Calculated properties

SiClI* → SiCl* + I* on the Si-terminated CoSi2(111) surface by RPBE//rev-vdW-DF2 (remark: not checked against measurements) -> reaction energy at infinite separation of the adsorbed species -0.47 eV
AlN(0001), with NH2 on three in four of the top Al atoms and NH3 on the rest, reaction N-H* + HfI4 → N-HfI3* + HI, 1.00 nm² cell by optB88-vdW//r2SCAN+rVV10 (remark: not checked against measurements; the polar slab has an unscreened field) -> E(separated products) − E(separated reactants) -0.99 eV
dissociation of adsorbed Ti(NH3) into adsorbed Ti(NH2) and H on the N/Ti-terminated TiN(100) surface by r2SCAN+rVV10//rev-vdW-DF2 (remark: this method puts whole depositions too far uphill) -> reaction energy at infinite separation of the adsorbed species -0.83 eV
reaction MoH2(cyclo[CCHCHCHCH])(Cp)* → MoH2(Cp)* + cyclo[CCHCHCHCH]* on Mo(111) by optB88-vdW//rev-vdW-DF2 (remark: this method puts whole depositions too far uphill) -> reaction energy at infinite separation of the adsorbed species -0.21 eV
*AlI → *Al + *I on the mixed Al/Rh-terminated RhAl(110) surface by rev-vdW-DF2 (remark: this method puts whole depositions too far uphill) -> reaction energy at infinite separation of the adsorbed species 0.01 eV
amorphous MoO3, OH coverage 4.1 nm⁻² (native MoOx model), reaction [C6H6N]* + MoO2Cl2 → Cl* + [C6H6N]MoO2Cl at a full inhibitor layer of aniline (bound by aniline + OH* → C6H6N* + H2O; 2.7 per nm²), A = 1.46 nm² per cell by rev-vdW-DF2//r2SCAN+rVV10 (remark: not checked against measurements; one patch of a glass that a learned potential made) -> ΔE_rxn (separated reactants → adsorbed products) -0.49 eV, E(separated products) − E(separated reactants) 0.36 eV
the reaction Mo(NH2)I4* → Mo(NH2)I3* + I* on Mo/N-terminated β-Mo2N(001) by RPBE//rev-vdW-DF2 (remark: this method puts whole depositions too far uphill; the program warned about an electronic state; close to its periodic image, so may depend on the cell's size) -> reaction energy at infinite separation of the adsorbed species -1.08 eV
surface reaction SiCl3OC(CH3)(CHC(CH3)(O))(ads) → SiCl2OC(CH3)(CHC(CH3)(O))(ads) + Cl(ads) on MnP-type RhSi(011) with Si termination (lattice parameters b < a < c) by rev-vdW-DF2 (remark: not checked against measurements; a lower, chelated state may have been missed) -> reaction energy at infinite separation of the adsorbed species -1.36 eV
surface reaction TiI4* + H* → TiI3* + HI* on the Al-terminated Al3Ti(110) surface by r2SCAN+rVV10//rev-vdW-DF2 (remark: this method puts whole depositions too far uphill; may include the slab's own magnetism) -> reaction energy at infinite separation of the adsorbed species 1.50 eV
amorphous Si3N4 with 4.3 NH2 and 4.3 NH per nm², reaction [C5H7O2]* + MoCl5 → Cl* + [C5H7O2]MoCl4 at a full inhibitor layer of acetylacetone (enol) (bound by Hacac + NH2* → C5H7O2* + NH3; 3.4 per nm²), 1.16 nm² cell by r2SCAN+rVV10 (remark: not checked against measurements; its edge-sharing tetrahedra may be unusually reactive; one patch of a glass that a learned potential made; the slab has a lower form) -> ΔE_rxn (separated reactants → adsorbed products) -0.19 eV, E(separated products) − E(separated reactants) -0.74 eV
decomposition of surface-bound CH3CH2CH2 to surface-bound CH3CH2CH and hydrogen adatom on Co(0001) by r2SCAN+rVV10//rev-vdW-DF2 (remark: not checked against measurements) -> reaction energy at infinite separation of the adsorbed species 0.08 eV
the reaction SiCH3* → CH3* + Si* on Si-terminated C49-TiSi2(021) (axes a < c < b) by rev-vdW-DF2 (remark: not checked against measurements) -> reaction energy at infinite separation of the adsorbed species 0.03 eV
amorphous Al2O3 with 7.2 OH/nm², reaction OH* + BuCCH → C6H9* + H2O (BuCCH = 1-hexyne), A = 1.11 nm² per cell by rev-vdW-DF2//r2SCAN+rVV10 (remark: not checked against measurements; one patch of a glass that a learned potential made; the slab has a lower form) -> ΔE_rxn (separated reactants → adsorbed products) 0.36 eV, E(separated products) − E(separated reactants) 1.39 eV, net reaction energy with reactants and products at infinite separation and the surface annealed 1.15 eV, energy of desorption of the volatile product 1.03 eV
H atom transfer from adsorbed CH2NCH2 to the Si-terminated (112) surface of tetragonal MoSi2, leaving CH2NCH* by RPBE//rev-vdW-DF2 (remark: not checked against measurements) -> reaction energy at infinite separation of the adsorbed species 0.31 eV
clean (110) surface of tungsten, reaction Ta(NMe2)5 → Ta(NMe2)4* + NMe2* (Ta(NMe2)5 = pentakis(dimethylamido)tantalum) at a full inhibitor layer of acetylacetone (enol) (bound by Hacac → C5H7O2* + ½ H2; 2.7 per nm²), less one molecule per cell,, A = 1.48 nm² per cell by rev-vdW-DF2//r2SCAN+rVV10 (remark: not checked against measurements; a product has no bond to the surface, and might desorb) -> ΔE_rxn (separated reactants → adsorbed products) -0.80 eV
a-Si2N2O, reaction Si-N + HF → Si-F + H-N of one molecule with one Si-N bond, one representative 1.75 Å bond, attacked Si coordinated by 1 O and 3 N, leaving N by 3 Si at 87° and 134° to that bond by r2SCAN on r2SCAN+rVV10 geometries (remark: the same calculation in r2SCAN+rVV10 missed its lab check on reaction energies; a learned potential made the glass; other bonds change too) -> product-state energy with the free molecule plus empty glass as the zero of energy (negative = more stable) 0.69 eV
bare Ru(0001), reaction Ru(dmbd)(CO)3 → C9H9O3Ru* + H* (by C-H scission; Ru(dmbd)(CO)3 = tricarbonyl(2,3-dimethylbutadiene)ruthenium) at a full inhibitor layer of ethanol (bound by EtOH → C2H5O* + ½ H2; 5.7 per nm²), less one molecule per cell,, 1.57 nm² cell by r2SCAN+rVV10 (remark: not checked against measurements; the inhibitors move aside, over an unknown barrier) -> ΔE_rxn (separated reactants → adsorbed products) 0.22 eV
(0001) LaF3, ligand transfer F* + SiCl4 → Cl* + SiFCl3, which hands Cl to a top La atom (originally bonded to 9 F; already with 1 Cl in place of as many F), surface area of 1.33 nm² per cell by r2SCAN+rVV10 (remark: not checked against measurements; other bonds change too) -> energy of reaction between the separated reactants and the separated products -0.60 eV, ΔE_rxn (separated reactants → adsorbed products, before desorption) -1.26 eV, E_des(product) 0.65 eV
amorphous SiN:H containing 20 at.% hydrogen (modeled as Si44N62H26), reaction Si-N + H2S → Si-SH + H-N of one molecule with one Si-N bond, one representative 1.77 Å bond, attacked Si coordinated by 1 H and 3 N, leaving N by 3 Si at 106° and 126° to that bond by PBE0-D3(BJ) on r2SCAN+rVV10 geometries (remark: the same calculation in r2SCAN+rVV10 missed its lab check on reaction energies; the glass is a bond-switching model; other bonds change too) -> product-state energy with the free molecule plus empty glass as the zero of energy (negative = more stable) 1.64 eV
ligand dissociation step on Ir(211) (BHOC(CF3)(CHC(CF3)(O))* → hfac* + BH*), hfac: hexafluoroacetylacetonate by r2SCAN+rVV10//rev-vdW-DF2 (remark: not checked against measurements) -> reaction energy at infinite separation of the adsorbed species -0.39 eV
reaction Al(N(CH3)2)(acac)* → Al(acac)* + N(CH3)2* on Al-terminated RuAl(100), acac: acetylacetonate by r2SCAN+rVV10//rev-vdW-DF2 (remark: this method puts whole depositions too far uphill) -> reaction energy at infinite separation of the adsorbed species 1.41 eV
amorphous SiO2 with 4.1 OH per nm², reaction Ru(chd)(CO)3 → Ru(chd)(CO)2* + CO (Ru(chd)(CO)3 = tricarbonyl(1,3-cyclohexadiene)ruthenium), 1.45 nm² cell by r2SCAN+rVV10 (remark: not checked against measurements; one patch of a glass that a learned potential made; the slab has a lower form) -> ΔE_rxn (separated reactants → adsorbed products) 0.77 eV, E(separated products) − E(separated reactants) 0.91 eV, energy of desorption of the volatile product 0.13 eV
amorphous TiO2 with 4.1 OH/nm², reaction O-H* + MoOCl4 → O-MoOCl3* + HCl, A = 1.46 nm² per cell by rev-vdW-DF2//r2SCAN+rVV10 (remark: not checked against measurements; one patch of a glass that a learned potential made) -> ΔE_rxn (separated reactants → adsorbed products) -1.04 eV, E(separated products) − E(separated reactants) -0.66 eV, energy of desorption of the volatile product 0.38 eV
the reaction CCHCHCHCHC* → CCHCHCCHC* + H* on Rh(111) by RPBE//rev-vdW-DF2 (remark: not checked against measurements) -> reaction energy at infinite separation of the adsorbed species 0.29 eV